{"formula": "clean (110) surface of molybdenum", "case": "surface Mo atom (bonded to 10 Mo, and to Si of the adsorbate; level with the adsorbate-free surface's top heavy atom) beside reacted SiMe3Cl (split into C3H9Si (on Mo) and Cl (on Mo)), at a coverage of 0.89/nm²", "xc": "r2SCAN+rVV10", "remark": "other products may be lower", "length of the shortest molybdenum–molybdenum bond [Å]": 2.64, "longest Mo–Mo bond length [Å]": 3.18, "length of the Mo-Si bond to the adsorbed species [Å]": 2.64}